First-principles data

1. cubic O8Sr6Ta [#225]: SevenNet-l3i5 (machine-learned potential) formation energy -2.74 eV per atom